Calculated properties

Q: What does HSE06-D3(BJ)//r²SCAN+rVV10 give for the reaction O-SiH3* + AcOH → O-SiH2(OAc)* + H2 (co-reactant's ligand exchange; following O-H* + SiH3(NiPr2) → O-SiH3* + HNiPr2; the grafted Si is bonded to one O of the surface) on α-cristobalite SiO2(101) surface with 4.9 single silanol groups/nm² (1.63 nm² surface cell) (remark: not checked against measurements)?
A: The energy change on reactant adsorption (adsorbed minus separated) is -0.85 eV, the reaction energy after byproduct desorption, relative to the separated reactants is -1.02 eV, the ΔE from infinitely separated reactants to infinitely separated products for the best of the sites tested is -1.29 eV, the energy of reaction with all products still adsorbed, relative to the isolated reactants is -1.06 eV and the E_des of the gas-phase product is 0.05 eV.

Q: What does r²SCAN on HSE06 geometries give for a substitutional As impurity at the Ga site (AsGa) in beta-Ga2O3 (charge +1, spin 1/2, on the Ga site with 4 O at a mean 1.84 Å, about Cs symmetry, nucleus: O with 1 As at 1.77 Å and 2 Ga at 1.90 to 2.11 Å, 1.77 Å from the atom with the most spin, mean of 2 alike) (remark: this charge is never the stable one; in a test radical the isotropic part was over 25% off the all-electron value)?
A: The Fermi contact hyperfine coupling a_iso of ¹⁷O is -54.2 MHz and the ¹⁷O dipolar hyperfine coupling T (A∥ = a_iso + 2T) is -9.41 MHz.

Q: What does r²SCAN on HSE06 geometries give for a substitutional Ta impurity (TaGe) in Ge-I (at the measured lattice, charge -1, spin 1, about Td symmetry, nucleus: Ge with 4 Ge at 2.44 to 2.45 Å, 6.19 Å from the atom with the most spin, mean of 12 alike)?
A: The spin density integrated over the atom's Voronoi cell is 0.005 electrons.

Q: What does rev-vdW-DF2 give for Al(C2H5)3 adsorbed on Al-terminated Al3Ta(110) precovered with 2.9 N(CH3)2 per nm² (1.4 nm² cell) (remark: it may split as it lands)?
A: The r(Al–C) within the adsorbate is 1.98 Å and the d_C–C of the adsorbed species is 1.54 Å.